Simulation summary

G0W0@ωB97X-D3(BJ)//ωB97X-D3(BJ) predicts that gaseous SiCl2(PH3) (name: dichloro(phosphine)silicon) (remark: not checked against measurements) has an E_B of occupied level 9 (numbered from the HOMO, degenerate levels grouped) of 22.6 eV, an E_B of occupied level 10 (numbered from the HOMO, degenerate levels grouped) of 24.2 eV and an E_B of occupied level 11 (numbered from the HOMO, degenerate levels grouped) of 25.0 eV.